{"compound": "non-crystalline InGaZnO4", "system": "In atom (bonded to 6 O at 2.04 to 2.64 Å), quenched sample no. 6, free of defects", "method": "LAK on r²SCAN geometries", "remark": "such values missed their lab check, which had only other elements; a learned potential made the glass", "quadrupole coupling constant C_Q of ¹¹⁵In [MHz]": 156}